crystal & symmetry & theory & result \\
\hline
Rb₂SnBrI₃ & Immm & LDA & computed smallest direct gap 0.897 eV \\
LiZn₂GaS₄ & I-42m & HSE & computed smallest direct gap 3.685 eV; hole conductivity effective mass (directional harmonic mean) 0.581 m_e; polycrystalline shear modulus in the Voigt-Reuss-Hill approximation 29.71 GPa; VRH-averaged elastic modulus E 76.72 GPa; C11 85.29 GPa; C12 45.75 GPa \\